DFT results

DFT (r2SCAN) gives monoclinic Sr2GdRuO6 (#14) a magnetic moment of 0.00 μB/atom. DFT (PBEsol) gives orthorhombic Nb3Pd7Te2 (#71) a magnetic moment of 0.00 μB/atom. DFT (r2SCAN) predicts that Fe2VSi (Fm-3m) has a magnetic moment of 0.00 μB/atom. hybrid DFT (HSE06) gives monoclinic lithium platinate (Li2PtO3) (#12) a magnetic moment of 0.00 μB/atom.